DFT results

crystal & space group & method & remark & result \\
\hline
Cd2 Se7 Zn5 & R3m & r²SCAN & - & harmonic average of the effective mass of holes over crystal directions 0.399 mₑ \\
NaAgCdSiTe4 & I-4 & HISS & doubtful & harmonic average of the effective mass of holes over crystal directions 0.512 mₑ \\
Mg6ZnO7 & I4/mmm & vdW-DF-cx & - & harmonic average of the effective mass of holes over crystal directions 0.827 mₑ \\
Sr3Ca3PbS8 & R-3m & GGA-PBEsol & doubtful: the gap is so narrow that the bands may be inverted & harmonic average of the effective mass of holes over crystal directions 0.434 mₑ \\
ordered Sc₀.₅In₀.₅N & I4₁/amd & GGA-PBEsol & - & harmonic average of the effective mass of holes over crystal directions 0.563 mₑ; G_Hill 114.3 GPa; Hill-averaged Young's modulus 286.6 GPa; c11 310.2 GPa; c12 124.2 GPa \\
Al3 Ga1 P3 Sb1 & Pmm2 & GGA-PBEsol & doubtful & harmonic average of the effective mass of holes over crystal directions 0.352 mₑ \\
SrGaAlTe4 & P4/nbm & MS1 & - & harmonic average of the effective mass of holes over crystal directions 0.314 mₑ \\
CsRbPb2Br6 & Pmn21 & GGA-PBEsol & - & harmonic average of the effective mass of holes over crystal directions 1.392 mₑ; G_Hill 7.27 GPa; Hill-averaged Young's modulus 18.86 GPa; highest Γ-point phonon frequency of the simulation cell 147.5 1/cm; mixing energy relative to CsPbBr₃ and RbPbBr₃ in the Pnma structure 0.035 meV/atom; Poisson's ratio (Voigt–Reuss–Hill average) 0.298 \\
S2 Se4 Sn3 & Cm & vdW-DF-C09 & - & harmonic average of the effective mass of holes over crystal directions 0.456 mₑ \\
Cs1 O2 Tl1 & R3m & GGA-PBEsol & - & harmonic average of the effective mass of holes over crystal directions 1.591 mₑ; G_Hill 22.52 GPa; Hill-averaged Young's modulus 61.55 GPa; c11 125.8 GPa; c12 72.60 GPa \\
BaAu2SiSe2Te2 & C2 & r2SCAN+D3(BJ)-ATM & - & harmonic average of the effective mass of holes over crystal directions 0.500 mₑ \\
Al2 In1 N4 Sc1 & C2/m & GGA-PBEsol & doubtful: two programs disagree under PBEsol & harmonic average of the effective mass of holes over crystal directions 0.737 mₑ \\